AlSb in Cm | r2SCAN (remark: doubtful) | density of states within about 0.2 eV of the Fermi energy: 0.244 states/eV per atom
Ge₆Si₅C₃ in Cm, 6 GPa | GFN1-xTB (tight binding) | density of states within about 0.4 eV of the Fermi energy: 0.095 states/eV per atom
GeSb₂Se₂Te₂ in R3̄m | LDA (remark: doubtful: the average over energy may be far from the value at the Fermi level itself, and can even change the other way) | density of states within about 0.2 eV of the Fermi energy: 0.434 states/eV per atom
BaMnZnF₆ in P312 | r2SCAN | volume: 16.0 Å^3/atom
Ga₂In₂Te₅Se in P1 | AM05 | hole conductivity effective mass (directional harmonic mean): 0.207 mₑ
bcc In | PET-OMat-S (machine-learned potential) | elastic tensor component C11: 43.31 GPa | elastic tensor component C12: 35.21 GPa | elastic tensor component C44: -0.10 GPa
RbCuF6 in R-3, on the lattice of RbAuF6 | PBEsol+D3(BJ) | computed band-gap energy: 0.59 eV
C₆H₁₆B₂Cl₄N₂ in P1̄, biaxially strained by +4.5% in the (001) plane | HSE06+D3 | maximum distance from C to its first-shell neighbors: 1.092 angstrom
NiTa₂O₆ in Cmmm | r2SCAN (remark: not the ground state) | formation energy: -2.67 eV atom⁻¹
YScCu2O4 in P-3m1, -1.2% biaxial strain in the (0001) plane | SevenNet-l3i5 (machine-learned potential) | volume: 14.2 Å^3/atom
Pb₂HgSSe₂ in Cmc2₁ | LDA | bulk modulus: 46 GPa
CdN₆ in P2₁/c | rev-vdW-DF2 | mean distance d_avg of the 4 nearest atoms from the Cd site: 2.336 angstrom